First-principles data

PET-MAD-S 1.6+D3(BJ) (machine-learned potential) run on alpha-CsPbI3 (space group Pm-3m), at 2 GPa (remark: without LO-TO splitting) finished: highest-frequency Γ mode without LO–TO splitting = 122 cm⁻¹